Crystal; Case; Functional; Remark; Result
breaking of the Si-C bond in a cluster model of SiC or SiCO, SiF3-CH(SiH3)2, by H2O in the aqueous phase; 3 further explicit waters, in pure water, associative path; LC-ωPBE-D3(BJ)/SMD//B3LYP-D4; this method missed its lab check; "Gibbs energy of activation at 25 °C taken as the largest increase from the reactants or any preceding minimum 144.2 kJ mol⁻¹; log₁₀(k_TST/s⁻¹) per bond (pure H₂O, 25 °C) -12.5"
Si–Si bond oxidation by H2O2 in the presence of HF in water (SiH2(SiH3)-SiH3 cluster model of Si); 3 further explicit waters, etchant at 1 mol/L, its parts already together, one-step oxidation; ωB97M-V/C-PCM//B3LYP-D4; this method missed its lab check; "Gibbs energy of activation at 25 °C taken as the largest increase from the reactants or any preceding minimum 136.3 kJ mol⁻¹; log10 of the per-bond transition state theory rate in s⁻¹ at 25 °C with 1 M preformed etchant complex -11.1"
aqueous wet-etch step in which NH3 breaks the Si-F bond of Si(SiH3)3-F (a cluster model for silicon previously etched with a halogen); 3 further explicit waters, etchant at 1 mol/L, associative path; PBE0-D3(BJ)/SMD//B3LYP-D4; this method missed its lab check; "Gibbs energy of activation at 25 °C taken as the largest increase from the reactants or any preceding minimum 75.4 kJ mol⁻¹; decadic logarithm of the Eyring–Polanyi rate per bond in s⁻¹ at 25 °C with etchant at 1 mol dm⁻³ -0.4"
the aqueous cleavage of the Ge-Ge bond of GeH(GeH3)2-GeH3 (a cluster model of germanium) by water; 3 further explicit waters, in pure water, an alternative to the lowest path found, direct path with no adduct; PBE0-D3(BJ)/SMD//B3LYP-D4; "this method missed its lab check; rough, as a constrained structure stands in for a saddle; ωB97M-V's barriers for Ge and SiGe are far above those from measured etch rates"; Gibbs energy of activation at 25 °C taken as the largest increase from the reactants or any preceding minimum 185.0 kJ mol⁻¹
SiF3–OSiH3 + H2O (aqueous Si–O cleavage assisted by NH3, SiO2 cluster model); 3 further explicit waters, etchant at 1 mol/L, an alternative to the lowest path found, associative path; DLPNO-CCSD(T)/CBS//B3LYP-D4 plus ωB97M-V/SMD solvation; this method missed its lab check; Gibbs energy of activation at 25 °C taken as the largest increase from the reactants or any preceding minimum 74.1 kJ mol⁻¹
GeH3-SiH3 + H2O2 reaction in water (Ge–Si bond oxidation, cluster model of SiGe); 3 further explicit waters, etchant at 1 mol/L, an alternative to the lowest path found, one-step oxidation; ωB97M-V/SMD//B3LYP-D4; "this method missed its lab check; ωB97M-V's barriers for Ge and SiGe are far above those from measured etch rates"; Gibbs energy of activation at 25 °C taken as the largest increase from the reactants or any preceding minimum 140.1 kJ mol⁻¹
Si-N scission by HF with H3O⁺ (aqueous, H-rich nitride or polysilazane cluster model SiH(NH2)2-NHSiH3); 3 further explicit waters, etchant at 1 mol/L, its parts already together, a second alternative to the lowest path found, associative path; r2SCAN-D4/SMD//B3LYP-D4; "this method missed its lab check; ωB97M-V's Si-N barriers are far below those from measured etch rates"; Gibbs energy of activation at 25 °C taken as the largest increase from the reactants or any preceding minimum 30.4 kJ mol⁻¹
Si(CH3)2(NH2)–NHSiH3 + H2O (aqueous Si–N cleavage assisted by H3PO4, SiCN cluster model); 3 further explicit waters, etchant at 1 mol/L, associative path; ωB97M-V/SMD//B3LYP-D4; "this method missed its lab check; ωB97M-V's Si-N barriers are far below those from measured etch rates"; "Gibbs energy of activation at 25 °C taken as the largest increase from the reactants or any preceding minimum 43.9 kJ mol⁻¹; decadic logarithm of the Eyring–Polanyi rate per bond in s⁻¹ at 25 °C with etchant at 1 mol dm⁻³ 5.1; common logarithm of the per-bond second-order rate constant k_2 in L mol⁻¹ s⁻¹ (Eyring theory, 25 °C, infinite dilution) 8.1"
oxidation of the Si-Si bond in the silicon cluster model Si(SiH3)F2-SiH3 by Br2 in aqueous solution; 3 further explicit waters, etchant at 1 mol/L, one-step oxidation; LC-ωPBE-D3(BJ)/SMD//B3LYP-D4; this method missed its lab check; "Gibbs energy of activation at 25 °C taken as the largest increase from the reactants or any preceding minimum 80.3 kJ mol⁻¹; decadic logarithm of the Eyring–Polanyi rate per bond in s⁻¹ at 25 °C with etchant at 1 mol dm⁻³ -1.3"
the aqueous cleavage of the Si-O bond of SiF3-OSO2OH (a cluster model of SiO2 in sulfuric acid) by H3PO4; 3 further explicit waters, etchant at 1 mol/L, associative path; PBE0-D3(BJ)/SMD//B3LYP-D4; this method missed its lab check; "Gibbs energy of activation at 25 °C taken as the largest increase from the reactants or any preceding minimum 36.5 kJ mol⁻¹; decadic logarithm of the Eyring–Polanyi rate per bond in s⁻¹ at 25 °C with etchant at 1 mol dm⁻³ 6.4"
aqueous Si–H oxidation of Si(OH)2F-H with HO2⁻ as the oxidizing agent; 3 further explicit waters, etchant at 1 mol/L, multistep oxidation; ωB97M-V/C-PCM//B3LYP-D4; "this method missed its lab check; probably too high, as this functional overestimates saddles with a long O-O bond"; "Gibbs energy of activation at 25 °C taken as the largest increase from the reactants or any preceding minimum 67.9 kJ mol⁻¹; decadic logarithm of the Eyring–Polanyi rate per bond in s⁻¹ at 25 °C with etchant at 1 mol dm⁻³ 0.9"
aqueous cleavage of the Ga-N bond of Ga(OH)2(H2O)-NHGa(OH)2(H2O) (a cluster model of GaN) by NH2OH (by its O); 3 further explicit waters, etchant at 1 mol/L, a path on which the metal first binds the new group; ωB97M-V/C-PCM//B3LYP-D4; "this method missed its lab check; the metal has fewer neighbors than in many solids, so may react far more easily than its film; the metal may hold too few waters; ωB97M-V's barriers on metals are below measured ones; forms with a further bridge, which can be much lower, were left out"; "Gibbs energy of activation at 25 °C taken as the largest increase from the reactants or any preceding minimum 61.0 kJ mol⁻¹; decadic logarithm of the Eyring–Polanyi rate per bond in s⁻¹ at 25 °C with etchant at 1 mol dm⁻³ 2.1"
Ge–Sn bond cleavage in GeF3-SnH3 (a cluster model of GeSn) by HF in aqueous solution; 3 further explicit waters, etchant at 1 mol/L, a second alternative to the lowest path found, associative path; PBE0-D3(BJ)/SMD//B3LYP-D4; this method missed its lab check; Gibbs energy of activation at 25 °C taken as the largest increase from the reactants or any preceding minimum 188.0 kJ mol⁻¹
reaction of HCl with the gallium silicate model compound Ga(OH)2(H2O)-OSi(OH)3 to break the Ga–O bond under aqueous conditions; 3 further explicit waters, etchant at 1 mol/L, its parts already together, a path on which the metal first binds the new group; r2SCAN-D4/SMD//B3LYP-D4; "this method missed its lab check; the metal has fewer neighbors than in many solids, so may react far more easily than its film; the metal may hold too few waters; ωB97M-V's barriers on metals are below measured ones; forms with a further bridge, which can be much lower, were left out"; "Gibbs energy of activation at 25 °C taken as the largest increase from the reactants or any preceding minimum 30.4 kJ mol⁻¹; log10 of the per-bond transition state theory rate in s⁻¹ at 25 °C with 1 M preformed etchant complex 7.5"
NH3-aided reaction of liquid water with Si(SiH3)3-Br (a cluster model of silicon after a halogen etch) that breaks the Si-Br bond; 3 further explicit waters, etchant at 1 mol/L, an alternative to the lowest path found, associative path; ωB97M-V/C-PCM//B3LYP-D4; "this method missed its lab check; rough, as a constrained structure stands in for a saddle"; Gibbs energy of activation at 25 °C taken as the largest increase from the reactants or any preceding minimum 34.5 kJ mol⁻¹
the aqueous cleavage of the Si-Si bond of SiH2(OH)-SiH2OH (a cluster model of silicon) by OH⁻; 3 further explicit waters, etchant at 1 mol/L, an alternative to the lowest path found, associative path; LC-ωPBE-D3(BJ)/SMD//B3LYP-D4; this method missed its lab check; Gibbs energy of activation at 25 °C taken as the largest increase from the reactants or any preceding minimum 70.0 kJ mol⁻¹
Si–N bond cleavage by HF at SiF2-NH in the SiF2NH(SiH2NH)2 ring (silicon nitride cluster model) in aqueous solution; 3 further explicit waters, etchant at 1 mol/L, associative path; PBE0-D3(BJ)/SMD//B3LYP-D4; "this method missed its lab check; ωB97M-V's Si-N barriers are far below those from measured etch rates"; "Gibbs energy of activation at 25 °C taken as the largest increase from the reactants or any preceding minimum 54.6 kJ mol⁻¹; decadic logarithm of the Eyring–Polanyi rate per bond in s⁻¹ at 25 °C with etchant at 1 mol dm⁻³ 3.2"
the aqueous cleavage of the Sn-O bond of Sn(CH3)(OH)2-OSn(OH)2CH3 (a cluster model of a tin-oxo resist) by OH⁻; 3 further explicit waters, etchant at 1 mol/L, hydrolysis; LC-ωPBE-D3(BJ)/SMD//B3LYP-D4; "this method missed its lab check; rough, as its top isn't a saddle; the metal has fewer neighbors than in many solids, so may react far more easily than its film; the metal may hold too few waters; ωB97M-V's barriers on metals are below measured ones; forms with a further bridge, which can be much lower, were left out"; "Gibbs energy of activation at 25 °C taken as the largest increase from the reactants or any preceding minimum 29.8 kJ mol⁻¹; decadic logarithm of the Eyring–Polanyi rate per bond in s⁻¹ at 25 °C with etchant at 1 mol dm⁻³ 7.6"
Si–O bond cleavage in Si(OSiH3)(OH)F-OSiH3 (a cluster model of SiO2) by H3PO4 in aqueous solution; 3 further explicit waters, etchant at 1 mol/L, associative path; LC-ωPBE-D3(BJ)/SMD//B3LYP-D4; this method missed its lab check; "Gibbs energy of activation at 25 °C taken as the largest increase from the reactants or any preceding minimum 54.9 kJ mol⁻¹; decadic logarithm of the Eyring–Polanyi rate per bond in s⁻¹ at 25 °C with etchant at 1 mol dm⁻³ 3.2"
aqueous cleavage of the Sn-O bond of Sn(OH)3-OIn(OH)2(H2O) (a cluster model of an oxide of In, Ga, Zn or Sn, such as IGZO or ITO) by HF2⁻; 3 further explicit waters, etchant at 1 mol/L, a path on which the metal first binds the new group; ωB97M-V/C-PCM//B3LYP-D4; "this method missed its lab check; the metal has fewer neighbors than in many solids, so may react far more easily than its film; the metal may hold too few waters; ωB97M-V's barriers on metals are below measured ones; forms with a further bridge, which can be much lower, were left out"; "Gibbs energy of activation at 25 °C taken as the largest increase from the reactants or any preceding minimum 50.6 kJ mol⁻¹; decadic logarithm of the Eyring–Polanyi rate per bond in s⁻¹ at 25 °C with etchant at 1 mol dm⁻³ 3.9"
Si–N bond cleavage in Si(CH3)2(NH2)-NHSiH3 (a cluster model of SiCN) by HF2⁻ in aqueous solution; 3 further explicit waters, etchant at 1 mol/L, associative path; PBE0-D3(BJ)/SMD//B3LYP-D4; "this method missed its lab check; probably overstates the barrier, as another protonated group would leave first; ωB97M-V's Si-N barriers are far below those from measured etch rates"; "Gibbs energy of activation at 25 °C taken as the largest increase from the reactants or any preceding minimum 69.6 kJ mol⁻¹; decadic logarithm of the Eyring–Polanyi rate per bond in s⁻¹ at 25 °C with etchant at 1 mol dm⁻³ 0.6"
HF2⁻-induced splitting of the Si–N bond of the water-solvated silicon nitride cluster Si(NH2)2F-NHSiH3; 2 further explicit waters, etchant at 1 mol/L, a second alternative to the lowest path found, associative path; r2SCAN-D4/SMD//B3LYP-D4; "this method missed its lab check; ωB97M-V's Si-N barriers are far below those from measured etch rates"; Gibbs energy of activation at 25 °C taken as the largest increase from the reactants or any preceding minimum 56.9 kJ mol⁻¹
aqueous-phase Si–N bond breaking by H2SO4 in silicon nitride modeled by the Si(NHSiH3)3-NH2 cluster; 3 further explicit waters, etchant at 1 mol/L, its parts already together, an alternative to the lowest path found, associative path; r2SCAN-D4/SMD//B3LYP-D4; "this method missed its lab check; rough, as a constrained structure stands in for a saddle; ωB97M-V's Si-N barriers are far below those from measured etch rates"; Gibbs energy of activation at 25 °C taken as the largest increase from the reactants or any preceding minimum 52.1 kJ mol⁻¹
aqueous cleavage of the P-O bond of PO(OH)2-OSi(OH)3 (a cluster model of phosphosilicate glass) by HF with H3O⁺; 3 further explicit waters, etchant at 1 mol/L, its parts already together, associative path; ωB97M-V/SMD//B3LYP-D4; this method missed its lab check; "Gibbs energy of activation at 25 °C taken as the largest increase from the reactants or any preceding minimum 93.6 kJ mol⁻¹; log10 of the per-bond transition state theory rate in s⁻¹ at 25 °C with 1 M preformed etchant complex -3.6"